{"formula": "tetragonal Ta₂Pd₉Zn", "sg": "P4/mmm", "xc": "r2SCAN", "bare intraband plasma frequency ħω_p [eV]": 2.23, "minimum unscreened plasma energy over polarizations [eV]": 1.97, "ħω of the lowest plasmon [eV]": 21.81, "solar energy absorption of an opaque layer [%]": 40, "visible transmittance T_vis at a film thickness of 10 nm [%]": 10, "hyperbolic bandwidth [eV]": 0.00}
{"formula": "orthorhombic SrZnOTe", "sg": "Pnma", "xc": "r2SCAN", "modulus of rigidity (G) [GPa]": 23.9, "elastic modulus [GPa]": 62.2, "Poisson's coefficient ν": 0.30, "ρ [g/cc]": 5.19, "bulk modulus −V(∂P/∂V) [GPa]": 50.0, "universal anisotropy index A^U": 1.3}
{"formula": "cubic LiBa₂AgH₆", "sg": "Fm3̄m", "xc": "HSE06", "calculated bandgap energy [eV]": 2.06}
{"formula": "CaPdBi2", "sg": "Cmcm", "xc": "r²SCAN+rVV10", "Re ε_r at 633 nm wavelength": -1.6, "imaginary relative permittivity (2nk) at 633 nm": 15}